Simulation summary

monoclinic HfO2 (P21/c), calcium incorporated on the hafnium sublattice, charge -1, spin 1/2, about C1 symmetry, nucleus: Hf with 7 O at 2.04 to 2.22 Å, 2.2 Å from the atom with the most spin by r2SCAN on HSE06 geometries (remark: this charge is never the stable one) → atomic spin population (Voronoi partitioning) -0.012 electrons